Simulation summary

BaZn2B2 (space group I4/mmm) by DFT (PBE) → bulk modulus 62 GPa
rock-salt HgTe (space group Fm-3m), started as rocksalt by DFT (PBE) → bulk modulus 47 GPa; vs measured: HgTe (F-43m): bulk modulus = 43.7 GPa (single crystal, 290 K, from measured single-crystal stiffnesses)
Pb2HfTiO6 (space group No. 160) by DFT (PBEsol) → bulk modulus 144 GPa
Cu4Br3Cl (space group Pm-3m) by GFN1-xTB (tight binding) → bulk modulus 71 GPa
Sc5Y2N7 (space group No. 12) by PET-OMAD-S (machine-learned potential) → bulk modulus 188 GPa
SbBN2 (space group No. 164) by rev-vdW-DF2 → bulk modulus 69 GPa
NaLaHf2O6 (space group No. 123) by MACE-MPA-0 (machine-learned potential) → bulk modulus 173 GPa
InGaAl2Se6 (space group No. 164) by DFT (PBEsol) → bulk modulus 43 GPa
Ga2AlSb3 (space group No. 119) by r2SCAN meta-GGA → bulk modulus 54 GPa
YSc4GaN6 (space group No. 65) by DFT (PBEsol) → bulk modulus 199 GPa
Ac (space group Fm-3m) by DFT (PBEsol) → bulk modulus 26 GPa
AuAg (space group No. 166) by EAM (force field) → bulk modulus 138 GPa